Crystal  Space group  Case  Method  Remark  Isotropic ¹⁴N hyperfine coupling a [MHz]  Axial ¹⁴N hyperfine coupling b (A∥ = a + 2b) [MHz]
beta-silicon nitride  P63/m, No. 176  complex formed by a missing N atom and a substitutional B impurity at the Si site, charge +1, spin 1/2, on the N site with 3 Si at a mean 1.73 Å, about Cs symmetry, nucleus: N with 3 Si at 1.70 to 1.76 Å, 1.7 Å from the atom with the most spin  r²SCAN on HSE06 geometries  this charge is never the stable one; in a test radical the isotropic part was over 25% off the all-electron value  13.8  1.86